DFT results

MoCo2 (Cmcm); r²SCAN+rVV10; volume: 12 Å³/atom
MgHg3SeTe3 (R3m); LDA; volume: 32 Å³/atom